K₂CuH₂F₈ in P2₁/c by r²SCAN shifted to the HSE06 gap -> refractive index for 589 nm light polarised parallel to the b-axis 1.62, refractive index at 589 nm approximately along c* 1.67, principal refractive index at 589 nm (6° from a) 1.68
KGeWO₅ in C2/c by r²SCAN+U shifted to the HSE06 gap -> refractive index n in the crystallographic c direction at λ = 589 nm 1.57, RI (589 nm, ⊥ bc plane) 2.11, refractive index for 589 nm light polarised parallel to the b-axis 2.23